Computed values

| Formula | Symmetry | Functional | Result |
|---|---|---|---|
| WMo2Cr3 | Cmmm | DFT (r2SCAN) | imaginary part of the interband dielectric function at 0.5 eV 21; imaginary part of the interband dielectric function at 0.75 eV 26; imaginary part of the interband dielectric function at 1 eV 27; imaginary part of the interband dielectric function at 1.25 eV 52; imaginary part of the interband dielectric function at 1.5 eV 42; imaginary part of the interband dielectric function at 2 eV 35 |
| YPu3O8 | R-3m | r²SCAN+U | per-atom electron population of the occupied O(2p) states 4.7; occupied O 2p band centre relative to EF -3.03 eV |
| CaAl2SiN4 | Pmn21 | DFT (r2SCAN) | electronic band gap at the r2SCAN level without SOC 3.76 eV |
| Ag2Au8Zn3 | Cmmm | DFT (r2SCAN) | average Bader volume per Ag atom 17.5 Å^3; average Bader volume per Au atom 20.8 Å^3; average Bader volume per Zn atom 11.2 Å^3 |
| C13H14F2N6O2 | P-1 | r²SCAN+rVV10 shifted to the HSE06 gap | refractive index in the long-wavelength limit 1.68; ε∞ 2.82; refractive index at 589 nm 1.71; Δn(λ → ∞) 0.240; birefringence at 589 nm 0.259; V-number 34 |
| BaCuInP2 | C2/m | DFT (r2SCAN) | average Bader charge of Ba 1.36 e; average Bader charge of Cu 0.23 e; average Bader charge of In 0.82 e; average Bader charge of P -1.20 e |
| Ba2ZrMoO6 | I4/mmm | r²SCAN+U | modulus of elasticity in shear 88.6 GPa; Young's modulus 226 GPa; Poisson's coefficient ν 0.28; ρ_calc 6.50 g/cc; bulk modulus B 168 GPa; universal anisotropy index (5G_V/GR + KV/KR − 6) 0.49 |
| BaMgAg2Au | Imm2 | DFT (r2SCAN) | N(EF) with SOC 0.46 per eV per atom |
| La2ZnSi3 | Fmmm | DFT (r2SCAN) | lightness (L*) 73; CIELAB a* -2; colour coordinate b* 7; colour coordinate C* (CIELAB) 7 |
| KMnP3O9 | R3 | r²SCAN+U | electron eff. mass (ab plane) 0.57 m_0; effective electron mass in the c direction 0.55 m_0 |
| Ca2CdBiSb | Cmc2_1 | r²SCAN+rVV10 | effective electron mass in the a direction 0.13 m_0; effective electron mass in the c direction 0.88 m_0; me*[010] 1.2 m_0 |
| MgPtAuZn | I-4m2 | DFT (r2SCAN) | R(450 nm) 54 %; R(550 nm) 55 %; R(633 nm) 68 %; R(650 nm) 69 % |
| HoRh4B4 | P42/nmc | DFT (r2SCAN) | per-atom electron population of the occupied Ho(5d) states 1.9; occupied Ho 5d band centre relative to EF -3.64 eV; per-atom electron population of the occupied Rh(4d) states 8.1; occupied Rh 4d band centre relative to EF -3.61 eV; per-atom electron population of the occupied B(2p) states 2.4; occupied B 2p band centre relative to EF -4.80 eV |
| MnGa2I2Cl6 | C2/m | r²SCAN+U+rVV10 | magnitude of ms(Mn) with SOC 4.51 μ_B; net μ_spin (SOC) 5.00 μB per formula unit |
| C18H15IO2S | P2_1 | r²SCAN+rVV10 | per-atom electron population of the occupied S(3p) states 3.8; occupied S 3p band centre relative to the VBM -3.39 eV; per-atom electron population of the occupied I(5p) states 4.9; occupied I 5p band centre relative to the VBM -2.03 eV |
| Tl2Se2O5 | P1 | hybrid DFT (HSE06) | theoretical E_gap 4.30 eV |
| K2TiO2Se | C2/c | DFT (r2SCAN) | per-atom electron population of the occupied Se(4p) states 5.1; occupied Se 4p band centre relative to the VBM -0.93 eV |
| Cu2TeBr6 | R-3 | r²SCAN+rVV10 | band gap pressure coefficient 0.4 meV/GPa; theoretical band gap volume deformation potential -0.01 eV; theoretical aV (lowest direct gap) -0.46 eV; bulk modulus B 18.6 GPa |
| WMoNi6 | Pmm2 | DFT (r2SCAN) | ratio of absorption cross-section to particle volume for a small sphere suspended in water at wavelengths of 400 to 700 nm 6.9 μm²/μm³; ratio of absorption cross-section to particle volume for a small sphere suspended in water at wavelengths of 700 to 1350 nm 2.6 μm²/μm³ |
| YNiB4 | Pbam | DFT (r2SCAN) | per-atom electron population of the occupied Y(4d) states 2.0; occupied Y 4d band centre relative to EF -4.32 eV; per-atom electron population of the occupied Ni(3d) states 8.6; occupied Ni 3d band centre relative to EF -2.80 eV; per-atom electron population of the occupied B(2p) states 2.5; occupied B 2p band centre relative to EF -4.61 eV |
| Y6Zn2S3 | C2/m | DFT (r2SCAN) | average Bader charge of Y 1.51 e; average Bader charge of Zn -1.96 e; average Bader charge of S -1.72 e |
| Rb3NpSb2Te6 | C2/m | r²SCAN+rVV10 | occupied Sb 5s band centre relative to the VBM -8.48 eV; per-atom electron population of the occupied Sb(5p) states 2.6; per-atom electron population of the occupied Te(5s) states 1.8; occupied Te 5s band centre relative to the VBM -10.52 eV; per-atom electron population of the occupied Te(5p) states 4.7; occupied Te 5p band centre relative to the VBM -1.91 eV |
| Ni3Pt3Al2 | Pmmm | DFT (r2SCAN) | ωp 4.07 eV; Fermi-surface rms average of vF 4.37 ×10⁵ m/s; interconnect figure of merit ρλ 14.3 ×10⁻¹⁶ Ω m²; minimum unscreened plasma frequency 3.95 eV; maximum Drude plasma frequency 4.30 eV; product of bulk resistivity and mean free path (ρ0λ) along the optimal axis 13.7 ×10⁻¹⁶ Ω m² |
| NiPt(NH3)4(C2O4)2·4H2O | I222 | r²SCAN+U+rVV10 | site-averaged Ni spin moment (incl. induced contributions) 2 μ_B |
| V7Zn | R-3m | DFT (r2SCAN) | V–V nearest-neighbor distance 2.50 Å; Zn–Zn nearest-neighbor distance 2.52 Å |
| PtAu3 | C2/m | DFT (r2SCAN) | modulus of elasticity in shear 25.1 GPa; Young's modulus 71.9 GPa; Poisson's coefficient ν 0.43; ρ_calc 19.3 g/cc; bulk modulus B 179 GPa; universal anisotropy index (5G_V/GR + KV/KR − 6) 2.1 |
| CaLa2PtAl3Ge2 | Amm2 | DFT (r2SCAN) | elastic stiffness constant C11 167 GPa; elastic stiffness constant C12 60.6 GPa; elastic stiffness constant C13 41.7 GPa; elastic stiffness constant C22 93.5 GPa; elastic stiffness constant C23 65.1 GPa; elastic stiffness constant C33 92.2 GPa |
| CaLaPd5Sb2 | P4/mmm | DFT (r2SCAN) | per-atom electron population of the occupied La(5d) states 2.0; occupied La 5d band centre relative to EF -2.62 eV; per-atom electron population of the occupied La(4f) states 0.2; occupied La 4f band centre relative to EF -2.10 eV; per-atom electron population of the occupied Pd(4d) states 9.5; occupied Pd 4d band centre relative to EF -3.00 eV |
| Mn3Al4 | C2/m | DFT (r2SCAN) | orbital-resolved DOS at EF for Mn 3d (eV⁻¹ per Mn atom) 0.74; orbital-resolved DOS at EF for Al 3p (eV⁻¹ per Al atom) 0.24 |
| Hf2GeP | P6_3/mmc | DFT (r2SCAN) | per-atom electron population of the occupied Hf(5d) states 3.0; occupied Hf 5d band centre relative to EF -2.98 eV; per-atom electron population of the occupied Ge(4s) states 1.3; occupied Ge 4s band centre relative to EF -8.61 eV; per-atom electron population of the occupied Ge(4p) states 3.1; occupied Ge 4p band centre relative to EF -2.32 eV |
| Y7Au2S2 | Imm2 | DFT (r2SCAN) | elastic stiffness constant C44 27.6 GPa; elastic stiffness constant C55 41.5 GPa; elastic stiffness constant C66 47.6 GPa |
| MnPd3Ag2 | Cmmm | DFT (r2SCAN) | orbital-resolved DOS at EF for Mn 3d (eV⁻¹ per Mn atom) 0.088; orbital-resolved DOS at EF for Pd 4d (eV⁻¹ per Pd atom) 0.12; orbital-resolved DOS at EF for Ag 4d (eV⁻¹ per Ag atom) 0.040 |